Compound & Symmetry & Theory & Remark & Formation energy [eV per atom] \\
\hline
Ag2SiS3 & Cmc21 & PBEsol+D3(BJ) & doubtful: it includes the strain energy of another functional's geometry & -0.39 \\
Ga$_3$PBiSb & P3m1, trigonal & PET-OMat-S (machine-learned potential) & - & -0.08 \\
Fe6SnSi & R-3m & LAK & doubtful & 0.11 \\
ordered Hf$_{0.2}$Ti$_{0.8}$S$_2$ & P$\bar{3}$m1, trigonal & r2SCAN+rVV10 & doubtful: it includes the strain energy of another functional's geometry & -1.62 \\
Ta2WS2Se4 & P3m1 & DFT (LDA) & doubtful: it includes the strain energy of another functional's geometry & -0.84 \\
YZr$_2$Co$_4$Zn & R$\bar{3}$m, rhombohedral & DFT-r2SCAN & - & -0.16 \\
AgInOS & P2$_1$/c, monoclinic & DFT-PBEsol & - & -0.77 \\
YTiTa2O8 & P2 & DFT (LDA) & doubtful: it includes the strain energy of another functional's geometry & -3.37 \\